- bixbyite In2O3 (Ia-3, cubic), Mg atom occupying an In lattice site (Mg_In), charge +1, spin 1, on the In site with 6 O at a mean 2.19 Å, about C1 symmetry, nucleus: In with 6 O at 2.13 to 2.20 Å, 2.2 Å from the atom with the most spin: HSE06 (remark: a lower, rearranged state exists) indium-115 quadrupole coupling constant eQV_zz/h -97.2 MHz, electric field gradient asymmetry parameter 0.15, ∫(ρ↑ − ρ↓) dV over the atom's Voronoi cell -0.009 electrons, Ns↑ − Ns↓ in the atom's PAW sphere -0.005 electrons, l = 1 component of the spin population in the atom's PAW sphere -0.007 electrons, d-orbital spin population in the atom's PAW sphere -0.001 electrons
- monoclinic InGaZnO4 (P2/m, monoclinic), Li–H complex (Li_Zn–H_i), Ga and Zn ordered in rows, charge +1, spin 1/2, about C1 symmetry, nucleus: In with 6 O at 2.14 to 2.29 Å and 1 H at 2.41 Å, 4.75 Å from the atom with the most spin: PBEsol on HSE06 geometries indium-115 quadrupole coupling constant eQV_zz/h 190 MHz, ∫(ρ↑ − ρ↓) dV over the atom's Voronoi cell 0.000 electrons